scalar-relativistic LDA run on isolated neutral Ti–Hf diatomic system, lowest electronic state found, classical scattering, repulsive part of the potential, vs. center-of-mass energy (remark: not checked against measurements) finished: cross section for momentum transfer at an energy of 100 eV = 3.94 Å², cross section for momentum transfer at an energy of 300 eV = 2.55 Å², cross section for momentum transfer at an energy of 1000 eV = 1.45 Å², cross section for momentum transfer at an energy of 3000 eV = 0.775 Å²
scalar-relativistic r2SCAN run on an isolated pair of neutral Mn and Cu atoms, lowest electronic state found, classical scattering by the repulsive part of the potential, by centre-of-mass energy (remark: not checked against measurements) finished: cross section for momentum transfer at an energy of 100 eV = 3.26 Å², cross section for momentum transfer at an energy of 300 eV = 1.98 Å², cross section for momentum transfer at an energy of 1000 eV = 1.06 Å², cross section for momentum transfer at an energy of 3000 eV = 0.560 Å²
scalar-relativistic r2SCAN run on isolated neutral Na–Rh diatomic system, lowest electronic state found, classical scattering, repulsive part of the potential, vs. center-of-mass energy (remark: not checked against measurements) finished: cross section for momentum transfer at an energy of 100 eV = 3.35 Å², cross section for momentum transfer at an energy of 300 eV = 1.98 Å², cross section for momentum transfer at an energy of 1000 eV = 0.983 Å², cross section for momentum transfer at an energy of 3000 eV = 0.466 Å²
scalar-relativistic PBE0 run on isolated neutral Mn–In diatomic system, lowest electronic state found, classical scattering, repulsive part of the potential, vs. center-of-mass energy (remark: not checked against measurements) finished: cross section for momentum transfer at an energy of 100 eV = 4.48 Å², cross section for momentum transfer at an energy of 300 eV = 2.69 Å², cross section for momentum transfer at an energy of 1000 eV = 1.43 Å², cross section for momentum transfer at an energy of 3000 eV = 0.761 Å²
scalar-relativistic PBE0 run on isolated neutral Rh–Ba diatomic system, lowest electronic state found, classical scattering, repulsive part of the potential, vs. center-of-mass energy (remark: not checked against measurements) finished: cross section for momentum transfer at an energy of 100 eV = 5.12 Å², cross section for momentum transfer at an energy of 300 eV = 3.47 Å², cross section for momentum transfer at an energy of 1000 eV = 2.00 Å², cross section for momentum transfer at an energy of 3000 eV = 1.09 Å²
scalar-relativistic r2SCAN run on isolated neutral Mg–Kr diatomic system, lowest electronic state found, classical scattering, repulsive part of the potential, vs. center-of-mass energy (remark: not checked against measurements) finished: cross section for momentum transfer at an energy of 100 eV = 3.61 Å², cross section for momentum transfer at an energy of 300 eV = 1.95 Å², cross section for momentum transfer at an energy of 1000 eV = 0.957 Å², cross section for momentum transfer at an energy of 3000 eV = 0.433 Å²
scalar-relativistic PBE0 run on an isolated pair of neutral Ag and Pb atoms, lowest electronic state found, classical scattering by the repulsive part of the potential, by centre-of-mass energy (remark: not checked against measurements) finished: cross section for momentum transfer at an energy of 100 eV = 5.81 Å², cross section for momentum transfer at an energy of 300 eV = 3.84 Å², cross section for momentum transfer at an energy of 1000 eV = 2.20 Å², cross section for momentum transfer at an energy of 3000 eV = 1.24 Å²
scalar-relativistic LDA run on isolated neutral Ta–Bi diatomic system, lowest electronic state found, classical scattering, repulsive part of the potential, vs. center-of-mass energy (remark: not checked against measurements) finished: cross section for momentum transfer at an energy of 100 eV = 5.98 Å², cross section for momentum transfer at an energy of 300 eV = 3.92 Å², cross section for momentum transfer at an energy of 1000 eV = 2.30 Å², cross section for momentum transfer at an energy of 3000 eV = 1.34 Å²
scalar-relativistic CCSD(T) run on isolated Sb⁰–Sb⁰ atom pair, lowest electronic state found, classical scattering, repulsive part of the potential, vs. center-of-mass energy (remark: not checked against measurements) finished: cross section for momentum transfer at an energy of 100 eV = 5.66 Å², cross section for momentum transfer at an energy of 300 eV = 3.69 Å²
scalar-relativistic LDA run on isolated neutral F–La diatomic system, lowest electronic state found, classical scattering, repulsive part of the potential, vs. center-of-mass energy (remark: not checked against measurements) finished: cross section for momentum transfer at an energy of 100 eV = 3.06 Å², cross section for momentum transfer at an energy of 300 eV = 1.96 Å², cross section for momentum transfer at an energy of 1000 eV = 0.987 Å²
scalar-relativistic MP2 run on isolated neutral Ca–Ir diatomic system, lowest electronic state found, classical scattering, repulsive part of the potential, vs. center-of-mass energy (remark: not checked against measurements; far from CCSD(T), as second order isn't enough) finished: cross section for momentum transfer at an energy of 100 eV = 4.10 Å², cross section for momentum transfer at an energy of 300 eV = 2.66 Å²
scalar-relativistic LDA run on isolated neutral Li–Co diatomic system, lowest electronic state found, classical scattering, repulsive part of the potential, vs. center-of-mass energy (remark: not checked against measurements) finished: cross section for momentum transfer at an energy of 100 eV = 1.39 Å², cross section for momentum transfer at an energy of 300 eV = 0.717 Å², cross section for momentum transfer at an energy of 1000 eV = 0.297 Å², cross section for momentum transfer at an energy of 3000 eV = 0.114 Å²
scalar-relativistic MP2 run on an isolated pair of neutral Al and Sr atoms, lowest electronic state found, classical scattering by the repulsive part of the potential, by centre-of-mass energy (remark: not checked against measurements) finished: cross section for momentum transfer at an energy of 100 eV = 3.98 Å², cross section for momentum transfer at an energy of 300 eV = 2.16 Å², cross section for momentum transfer at an energy of 1000 eV = 1.03 Å², cross section for momentum transfer at an energy of 3000 eV = 0.474 Å²
scalar-relativistic PBE0 run on isolated neutral V–Cu diatomic system, lowest electronic state found, classical scattering, repulsive part of the potential, vs. center-of-mass energy (remark: not checked against measurements) finished: cross section for momentum transfer at an energy of 100 eV = 3.19 Å², cross section for momentum transfer at an energy of 300 eV = 1.94 Å², cross section for momentum transfer at an energy of 1000 eV = 1.04 Å², cross section for momentum transfer at an energy of 3000 eV = 0.542 Å²
scalar-relativistic CCSD(T) run on isolated neutral Te–Bi diatomic system, lowest electronic state found, classical scattering, repulsive part of the potential, vs. center-of-mass energy (remark: not checked against measurements) finished: cross section for momentum transfer at an energy of 100 eV = 6.26 Å², cross section for momentum transfer at an energy of 300 eV = 4.09 Å²
scalar-relativistic LDA run on isolated neutral Si–Xe diatomic system, lowest electronic state found, classical scattering, repulsive part of the potential, vs. center-of-mass energy (remark: not checked against measurements) finished: cross section for momentum transfer at an energy of 100 eV = 4.58 Å², cross section for momentum transfer at an energy of 300 eV = 2.58 Å², cross section for momentum transfer at an energy of 1000 eV = 1.28 Å², cross section for momentum transfer at an energy of 3000 eV = 0.604 Å²